Calculated properties

| formula | symmetry | case | theory | remark | change in the work function from the clean surface's [eV] |
|---|---|---|---|---|---|
| Mo | Im-3m | solute element Pb at the (110)-oriented free surface, substitutional Pb on a mid-terrace top-layer Mo site of unreconstructed vicinal (5 4 -1), 11.5 Å wide terraces, one Pb every 8.1 Å along the [1-11] step direction | PBEsol | converged only to about 0.04 eV | -0.11 |
| W | Im-3m | solute element Mn at the (110)-oriented free surface, substitutional Mn on a top-layer W site at the step foot of unreconstructed vicinal (5 4 -1), 11.6 Å wide terraces, one Mn every 8.2 Å along the [1-11] step direction | PBEsol | converged only to about 0.04 eV | -0.02 |
| Cu | Fm-3m | solute Bi on the (111) surface, unreconstructed, with the B step (close-packed, with a triangular microfacet), on the vicinal (332) surface with terraces 11.7 Å wide, one Bi per 7.6 Å of step, with Bi in place of a step-edge Cu atom | PBEsol | converged only to about 0.04 eV | -0.08 |
| Rh | Fm-3m | solute element Mn at the (111)-oriented free surface, Mn dopant occupying a surface Rh lattice site at the step foot, one dopant per 8.0 Å step length, non-reconstructed (332) vicinal slab, 12.3 Å terraces, close-packed B-step with a triangular microfacet | PBEsol | converged only to about 0.04 eV | 0.08 |